| Compound | Symmetry | Case | Method | N(E) within ~0.2 eV of EF [states/eV per atom] |
|---|---|---|---|---|
| tetragonal W5Mo4 (100) | #139 | 14.1 Å thin film | HSEsol | 0.632 |